Computed values

Q: What does G₀W₀@r2SCAN + r2SCAN relaxation energies give for the point defect Ir_Si in beta-silicon nitride (remark: spin-orbit coupling matters here, and is left out; less sure for a partly filled d or f shell; the host's gap may be too narrow; not converged with the cell's size; not checked against measurements)?
A: The transition level ε(+1/0) measured from the VBM is 1.91 eV.

Q: What does DD-RSH-CAM give for the point defect Ge_Sn in rutile stannic oxide (space group #136) (remark: the host's gap may be too wide)?
A: The transition level ε(+1/0) measured from the VBM is 1.39 eV and the transition level ε(+1/0) measured down from the CBM is 2.75 eV.

Task: estimate the HSE06 hybrid DFT result for the point defect Pᵢ in periclase (magnesia) (remark: a lower state may be missing; the host's gap may be too narrow; this method missed its lab check).
Answer: transition level ε(0/-1) measured from the VBM 3.85 eV and transition level ε(0/-1) measured down from the CBM 2.68 eV

Q: What does r2SCAN+rVV10 with HSE06 band edges give for the point defect Ga_Hf in 1T-hafnium disulphide (space group #164) (remark: this method missed its lab check)?
A: The transition level ε(+1/-1) measured from the VBM is 0.17 eV and the transition level ε(+1/-1) measured down from the CBM is 1.69 eV.

Q: What does DD-r2SCAN give for W on Hf's site in HfZrO4 (space group Pc) (net spin 2 μB at charge 0 and 3 μB at charge -1)?
A: The transition level ε(0/-1) measured from the VBM is 5.07 eV and the transition level ε(0/-1) measured down from the CBM is 1.26 eV.

Task: estimate the DD-RSH-CAM + a hydrogenic model with r2SCAN's band mass result for the point defect Liᵢ in zinc-blende silicon carbide (remark: a lower state may be missing; this method missed its lab check).
Answer: transition level ε(+1/0) measured from the VBM 2.40 eV and transition level ε(+1/0) measured down from the CBM 0.04 eV

Q: What does HSE06 hybrid DFT give for the N_O defect in melt-quenched amorphous InGaZnO₄ (quench rate: 3 K/ps) (O site originally coordinated by three Ga atoms at 1.89, 1.89 and 1.92 Å) (remark: a learned potential made the glass; not checked against measurements, and a related check on crystals missed; one site in one model; includes a lasting rearrangement of the glass)?
A: The transition level ε(+1/-1) measured from the VBM is 1.75 eV.

Task: estimate the DD-r2SCAN result for the Si_La–F_O pair in A-type lanthanum(III) oxide (lowest formation energy configuration for each q) (remark: its two charges lie on unlike sites or axes; not checked against measurements).
Answer: transition level ε(+2/0) measured from the VBM 5.15 eV, pressure coefficient of the energy separation from the VBM up to the (+2/0) level 14 meV/GPa and shift per unit pressure of the (+2/0) trap depth measured from the conduction band edge, EC − ET -11 meV/GPa

Q: What does HSE06 (relaxed in HSE06) give for O at an interstitial site in amorphous In-Ga oxide (In:Ga = 1:5 at. ratio) (site that forms a peroxide in charge state 0, with one O bonded to Ga at 1.89 Å and In at 2.19 Å and the other to Ga at 1.92 and 1.99 Å) (remark: a learned potential made the glass; not checked against measurements, and a related check on crystals missed; one site in one model)?
A: The transition level ε(0/-2) measured from the VBM is 1.67 eV.

Q: What does HISS give for the V_O–Sn_Si pair in low quartz (silicon dioxide) (total spin moment of 0 μB in the +2 charge state and 1 μB in the +1 charge state) (remark: it has rearranged away from the named sites; one charge is never the lowest (negative U); an unsure charge correction; this method missed its lab check)?
A: The transition level ε(+2/+1) measured from the VBM is 2.71 eV and the transition level ε(+2/+1) measured down from the CBM is 6.27 eV.

Task: estimate the DD-RSH-CAM result for the point defect P_Ba in tetragonal barium titanium oxide (space group #99) (remark: the perfect host is probably unstable at 0 K).
Answer: transition level ε(+3/+1) measured from the VBM 2.66 eV and transition level ε(+3/+1) measured down from the CBM 1.70 eV

Q: What does DD-RSH-CAM give for interstitial Mo in GeSi3 (space group P-4m2) (an ordered alloy) (remark: a lower state may be missing; less sure for a partly filled d or f shell; this method missed its lab check)?
A: The transition level ε(+1/0) measured from the VBM is 0.28 eV and the transition level ε(+1/0) measured down from the CBM is 0.61 eV.

Task: estimate the HSE06 hybrid DFT result for Sb on Mo's site in 2H-MoTe2 (space group P63/mmc) (remark: this method missed its lab check).
Answer: transition level ε(+1/0) measured from the VBM 0.24 eV, transition level ε(+1/0) measured down from the CBM 0.97 eV, transition level ε(0/-1) measured from the VBM 0.52 eV and transition level ε(0/-1) measured down from the CBM 0.69 eV

Q: What does dielectric-dependent range-separated hybrid r2SCAN give for substrate-free 1L 2H-MoS₂ containing an intralayer O interstitial (remark: the same atoms are lower as another defect; such values missed their lab check)?
A: The transition level ε(+1/0) measured from the VBM is 0.20 eV, the transition level ε(+1/0) measured down from the CBM is 2.56 eV and the (+1/0) charge transition level relative to the vacuum level is -6.46 eV.

Q: What does PBEsol on r2SCAN geometries give for interstitially incorporated Al in amorphous Al₃O₃N (lowest-energy site per supercell, averaged over supercells) (remark: not checked against measurements; a learned potential made the glass; a charge between them is left out, as it didn't stay on the guest)?
A: The transition level ε(+3/+1) measured from the VBM is 2.01 eV.

Task: estimate the HSE06 hybrid DFT result for N_O in amorphous In-Ga-Zn-O (In:Ga:Zn = 2:3:1) (at an O site with original bond lengths of 1.83 and 1.87 Å (Ga–O) and 2.16 Å (In–O)) (remark: a learned potential made the glass; not checked against measurements, and a related check on crystals missed; one site in one model).
Answer: transition level ε(+1/-1) measured from the VBM 1.38 eV